{"compound": "dissociation of adsorbed CHCHCHCC into adsorbed CCHCHCC and H on Mo(111)", "method": "RPBE//rev-vdW-DF2", "remark": "not checked against measurements", "energy of reaction with all species adsorbed separately [eV]": 0.04}
{"compound": "metal/barrier/metal stack of bcc W(110), 7 atomic planes of Ta-terminated NaCl-structure TaN(111), and bcc W(110)", "system": "bottom-to-top order, 6:5:6 commensurate interface supercell (surface cells per layer), max. strain 1.3%, layer-to-layer twist of close-packed rows 19°, then 19°", "method": "r2SCAN meta-GGA", "remark": "this method missed its lab check; an idealized interface", "work of adhesion between the TaN and the upper W [J/m²]": 5.53}
{"compound": "outward diffusion of H at the Ru/Si-terminated CsCl-type RuSi(110) surface", "system": "H areal density 1.4 nm⁻², initial state: most stable site 2.15–4.3 Å deep, final state: most stable subsurface site ≤ 2.15 Å deep, no tunneling", "method": "r2SCAN+rVV10 + harmonic transition-state theory on rescaled rev-vdW-DF2 geometries and vibrations", "remark": "not checked against measurements", "log₁₀ k (T = 200 °C, k in s⁻¹)": 11.8, "log₁₀ k (T = 300 °C, k in s⁻¹)": 12.1, "log₁₀ k (T = 400 °C, k in s⁻¹)": 12.2}
{"compound": "gaseous GaMe2I⁻", "system": "doublet, anion of: iododimethylgallium", "method": "ωB97X-D3(BJ)", "Hirshfeld partial charge on gallium [e]": 0.07, "Hirshfeld charge q(CH3) of each methyl ligand [e]": -0.31, "Hirshfeld partial charge on iodine [e]": -0.45, "Hirshfeld atomic spin population of gallium": 0.70, "Hirshfeld spin population of each methyl group bound to the central atom": 0.11, "Hirshfeld atomic spin population of iodine": 0.08}
{"compound": "RuOF on I-precovered Ru(0001) (5.9 I/nm²)", "system": "slab cell with a surface area of 1.02 nm²", "method": "rev-vdW-DF2", "shortest ruthenium-ruthenium bond from adsorbate to surface [Å]": 2.30, "shortest interfacial O–Ru bond, adsorbate O to surface Ru [Å]": 1.92, "Ru–F bond distance in the adsorbate [Å]": 1.95, "Ru–O bond distance in the adsorbate [Å]": 1.89}
{"compound": "180° domain wall on the (21-30) plane in wurtzite Al0.333Ga0.667N", "system": "IDB* wall with one kink per 2.5 unit cells, moving by kink propagation, one random alloy configuration with 216 sites", "method": "r2SCAN on r2SCAN+rVV10 geometries", "remark": "not checked against measurements", "domain wall formation energy per unit area [mJ/m²]": 354}
{"compound": "isolated neutral Se–Sn atom pair", "system": "lowest-energy electronic solution found, vs. two non-interacting atoms", "method": "scalar-relativistic r2SCAN", "remark": "not checked against measurements", "V(r = 1.3 Å) [eV]": 50.41, "V(r = 1.4 Å) [eV]": 32.06, "V(r = 1.5 Å) [eV]": 19.60, "V(r = 1.6 Å) [eV]": 11.05, "V(r = 1.8 Å) [eV]": 1.258, "V(r = 2 Å) [eV]": -3.001}
{"compound": "substitutional nitrogen impurity (N_O) in amorphous In-Ga-Zn-O of composition In:Ga:Zn = 2:1:3", "system": "threefold O site in the pristine host with Ga at 1.78 Å and Zn at 1.88 and 1.97 Å, EF = EC, ½N2 and ½O2 as references", "method": "HSE06 (relaxed in HSE06)", "remark": "a learned potential made the glass; not checked against measurements, and a related check on crystals missed; one site in one model", "E_f (q = +1) [eV]": 4.93, "E_f (q = 0) [eV]": 4.40, "E_f (q = -1) [eV]": 4.19}